r²SCAN predicts that CdMg4S2Se3 (Imm2) has a density of 3.352 g/cm³, a mean distance to the nearest neighbour of 2.517 Å, a lattice constant a of 4.155 Å, a lattice constant b of 4.163 Å, a lattice constant c of 29.25 Å and a mean distance from the Mg site to its 4 nearest neighbours of 2.530 Å. r2SCAN+rVV10 predicts that monoclinic HfNbPt₂Se₈ (C2/m) has a density of 7.869 g/cm³, a mean distance to the nearest neighbour of 2.566 Å, a lattice constant a of 24.31 Å, a lattice constant b of 3.659 Å, a lattice constant c of 6.356 Å and a β of the conventional cell of 105.1 °. r²SCAN predicts that monoclinic Ba₄Sb₅Sn₂ (P2/m) has a density of 5.811 g/cm³, a mean distance to the nearest neighbour of 3.174 Å, a lattice constant a of 8.094 Å, a lattice constant b of 5.121 Å, a lattice constant c of 9.668 Å and a β of the conventional cell of 95.63 °. PBEsol predicts that tetragonal AgAs₂Ca (P4/nmm) has a density of 6.036 g/cm³, a mean distance to the nearest neighbour of 2.798 Å, a lattice constant a of 4.024 Å, a lattice constant c of 10.12 Å and a mean distance from the As site to its first shell of neighbours of 3.095 Å. HSE06 predicts that tetragonal AgAlHfSe₄ (I4̄) has a density of 5.252 g/cm³, a mean distance to the nearest neighbour of 2.451 Å, a lattice constant a of 6.032 Å, a lattice constant c of 10.94 Å and a mean distance from the Hf site to its 4 nearest neighbours of 2.516 Å. HSE06+D3 predicts that monoclinic Se₂Sn (P2₁/c) has a density of 4.570 g/cm³, a mean distance to the nearest neighbour of 2.539 Å, a lattice constant a of 6.566 Å, a lattice constant b of 18.62 Å, a lattice constant c of 6.703 Å and a β of the conventional cell of 101.0 °. Experimentally, Se2Sn (trigonal, P-3m1) has a density of 6.01 g/cm³. r²SCAN predicts that cubic CoCu (Pm3̄m) has a density of 9.135 g/cm³, a mean distance to the nearest neighbour of 2.436 Å, a lattice constant a of 2.813 Å and a mean distance from the Co site to its 8 nearest neighbours of 2.436 Å. PBEsol gives orthorhombic CsNaO₆Ta₂ (Amm2) a density of 7.783 g/cm³, a lattice constant a of 8.004 Å, a lattice constant b of 5.715 Å, a lattice constant c of 5.726 Å and a mean distance from the Cs site to its 12 nearest neighbours of 2.911 Å. PBEsol gives AlNi5 (Cmmm) a density of 8.291 g/cm³, a mean distance to the nearest neighbour of 2.450 Å, a lattice constant a of 3.519 Å, a lattice constant b of 10.46 Å, a lattice constant c of 3.487 Å and a mean distance from the Al site to its 12 nearest neighbours of 2.483 Å. r²SCAN gives monoclinic AlPd₆Y₂ (C2/m) a density of 8.714 g/cm³, a mean distance to the nearest neighbour of 2.561 Å, a lattice constant a of 9.729 Å, a lattice constant b of 5.651 Å, a lattice constant c of 6.033 Å and a β of the conventional cell of 104.3 °. rev-vdW-DF2 gives AsFBr2 (Cm) a density of 3.838 g/cm³, a mean distance to the nearest neighbour of 2.127 Å, a lattice constant a of 5.965 Å, a lattice constant b of 12.20 Å, a lattice constant c of 4.052 Å and a β of the conventional cell of 131.9 °. r²SCAN gives CoNi3Ag4 (R3m) a density of 9.814 g/cm³, a mean distance to the nearest neighbour of 2.625 Å, a lattice constant a of 2.712 Å, a lattice constant c of 53.12 Å and a mean distance from the Ag site to its 12 nearest neighbours of 2.747 Å. r²SCAN gives trigonal CCoGaMo (P3̄m1) a density of 8.385 g/cm³, a mean distance to the nearest neighbour of 2.156 Å, a lattice constant a of 2.940 Å, a lattice constant c of 12.52 Å and a mean distance from the Co site to its 3 nearest neighbours of 1.925 Å. PBEsol predicts that Ni2AuSn (P4/mmm) has a density of 12.63 g/cm³, a mean distance to the nearest neighbour of 2.663 Å, a lattice constant a of 4.078 Å, a lattice constant c of 3.425 Å and a mean distance from the Ni site to its 12 nearest neighbours of 2.736 Å. HSE06 gives monoclinic S₃SnSr₂ (C2/c) a density of 4.043 g/cm³, a mean distance to the nearest neighbour of 2.971 Å, a lattice constant a of 7.330 Å, a lattice constant b of 12.67 Å, a lattice constant c of 7.322 Å and a β of the conventional cell of 109.5 °. PBEsol predicts that orthorhombic CoCu₄Pd (Pmmm) has a density of 9.834 g/cm³, a mean distance to the nearest neighbour of 2.495 Å, a lattice constant a of 2.578 Å, a lattice constant b of 3.545 Å, a lattice constant c of 7.751 Å and a mean distance from the Cu site to its 12 nearest neighbours of 2.555 Å. r²SCAN predicts that rhombohedral Ba₃F₁₈GeSn₂ (R32) has a density of 4.263 g/cm³, a mean distance to the nearest neighbour of 2.007 Å, a lattice constant a of 9.531 Å, a lattice constant c of 15.81 Å and a mean distance from the Ba site to its 6 nearest neighbours of 2.646 Å. r²SCAN predicts that cubic CaFeO₆RaSr (F4̄3m) has a density of 6.086 g/cm³, a mean distance to the nearest neighbour of 2.096 Å, a lattice constant a of 8.202 Å and a mean distance from the Ra site to its 12 nearest neighbours of 2.907 Å. r²SCAN gives orthorhombic AgInLiTaTe₄ (P222) a density of 5.598 g/cm³, a mean distance to the nearest neighbour of 2.753 Å, a lattice constant a of 5.821 Å, a lattice constant b of 6.682 Å, a lattice constant c of 7.023 Å and a mean distance from the In site to its 4 nearest neighbours of 2.933 Å. PBEsol predicts that Ir5NiGe4 (Pm) has a density of 14.08 g/cm³, a mean distance to the nearest neighbour of 2.449 Å, a lattice constant a of 5.269 Å, a lattice constant b of 3.987 Å, a lattice constant c of 7.364 Å and a β of the conventional cell of 93.01 °. PBEsol gives tetragonal Bi₂CeNi₂Y (P4̄m2) a density of 9.463 g/cm³, a mean distance to the nearest neighbour of 2.787 Å, a lattice constant a of 4.561 Å, a lattice constant c of 6.447 Å and a mean distance from the Y site to its 4 nearest neighbours of 2.811 Å. r2SCAN+D3(BJ) predicts that trigonal ordered VS₀.₈Se₁.₂ (P3m1) has a density of 5.130 g/cm³, a mean distance to the nearest neighbour of 2.396 Å, a lattice constant a of 3.264 Å, a lattice constant c of 30.05 Å and a mean distance from the V site to its 6 nearest neighbours of 2.416 Å. r²SCAN predicts that tetragonal AuCu₅P (P4/mmm) has a density of 9.753 g/cm³, a mean distance to the nearest neighbour of 2.419 Å, a lattice constant a of 3.856 Å, a lattice constant c of 6.249 Å and a mean distance from the Au site to its 12 nearest neighbours of 2.678 Å. HSE06 predicts that CsAgPdSe2 (Imm2) has a density of 5.499 g/cm³, a mean distance to the nearest neighbour of 2.751 Å, a lattice constant a of 3.791 Å, a lattice constant b of 8.068 Å, a lattice constant c of 9.974 Å and a mean distance from the Ag site to its 17 nearest neighbours of 3.956 Å.